First-principles data

Within ωB97X-D3(BJ), gaseous CHF2Br (name: bromodifluoromethane) is found to have a F–C–H valence angle of 110 deg.